Computed values

Compound & Case & Theory & Remark & Oxygen-17 quadrupolar coupling C_Q [MHz] & Asymmetry parameter of the nuclear quadrupole interaction \\
\hline
amorphous InGaZnO$_{4}$ & O atom (neighbours Ga at 1.90 Å (which has 5 O), In at 2.09 Å (6 O), In at 2.10 Å (5 O); 2.55 Å from the defect) at an O vacancy (charge +2; the missing O was bonded to 2 In and 1 Zn; nearest metals Zn at 2.1 Å, In at 2.2 Å, In at 2.4 Å, Ga at 3.1 Å and Ga at 3.4 Å) & HSE06 on r²SCAN geometries & such values missed their lab check; a learned potential made the glass & 4.58 & 0.82 \\